Calculated properties

## Ti$_{2}$Mo$_{3}$Si$_{4}$ in P2$_{1}$/c, monoclinic, (100) slab, 12.3 Å thin film
LDA results
N(E) within ~0.2 eV of E$_{F}$: 0.760 states/eV per atom

## Ti3Ru in Immm
PBEsol results
N(E) within ~0.2 eV of E$_{F}$: 1.096 states/eV per atom
Fermi-surface average of v$_{F}$: 2.763 10⁵ m/s

## Ba$_{2}$As in Fm$\bar{3}$m, cubic, neutral V$_\text{Ba}$ center, As-rich limit, 24-atom supercell
MACE-MPA-0 (machine-learned potential) results
defect formation enthalpy ΔH$_{f}$: -1.0 eV

## MnCoPt$_{2}$Ni$_{2}$ in P2/m, monoclinic, (001) slab, 12.7 Å thin film
r²SCAN results
magnetic moment per atom: 1.3 μ_B/atom

## BiSbSeTe2 in R3m, sheet, 1 layer
rSCAN results
remark: doubtful
electron affinity χ: 4.8 eV

## Sb2Te3 in P-3m1, sheet, 2 layers
HISS results
ionisation energy: 5.1 eV

## MgRu$_{2}$Ge$_{2}$ in I4/mmm, tetragonal
r²SCAN results
unit cell dimension a: 4.215 angstrom
c: 9.537 angstrom
volumetric mass density: 7.285 g/cc
mean nearest-neighbor separation: 2.562 angstrom
minimum interatomic distance: 2.407 angstrom

## Zr$_{3}$Ni$_{4}$SiGe$_{3}$ in Imm2, orthorhombic
r²SCAN results
volumetric mass density: 7.703 g/cc
mean nearest-neighbor separation: 2.472 angstrom
unit cell dimension a: 3.907 angstrom
cell length b: 12.88 angstrom
c: 6.462 angstrom
average distance between Ge and its 6 nearest neighbours: 2.477 angstrom

## Mg3Al in Fmmm
r²SCAN results
N(E) within ~0.4 eV of E$_{F}$: 0.375 states/eV per atom

## La6BiSb3Te2 in P-1, Y substituting for La (next to 1 Bi, 3 Sb and 2 Te), 1 in 18
r2SCAN+SOC results
N(E) within ~0.4 eV of E$_{F}$: 0.380 states/eV per atom

## iron monosilicide in Pm$\bar{3}$m, cubic, As$_\text{Si}$ center, site fraction 1/16
r²SCAN results
N(E) within ~0.4 eV of E$_{F}$: 0.594 states/eV per atom

## GaAl$_{2}$N$_{3}$, (010) slab, thickness ≈ 14 Å, indexed as {110} in the underlying cubic cell, In substituted for the outermost Al
r²SCAN results
calculated VBM–CBM gap: 1.8 eV

## Co$_{4}$Ag$_{5}$Cu$_{3}$ in P3m1, trigonal
r2SCAN+rVV10 results
N(E) within ~0.4 eV of E$_{F}$: 0.557 states/eV per atom
spin polarization around the Fermi energy: -51.90 %
maximum local spin moment: 2.090 μB

## Mg$_{3}$AuAg$_{2}$ in P4/mmm, tetragonal, (101) slab, 9.3 Å thin film
PBEsol results
N(E) within ~0.2 eV of E$_{F}$: 0.361 states/eV per atom

## InGa$_{3}$Al$_{8}$As$_{12}$ in Cm, monoclinic
HSE06 results
calculated VBM–CBM gap: 2.1 eV

## Ru$_{3}$RhAl$_{4}$ in I4/mmm, tetragonal, (100) slab, 4.2 Å thin film
LDA results
remark: doubtful: it includes the strain energy of another functional's geometry
E$_{surf}$: 2.9 J/m2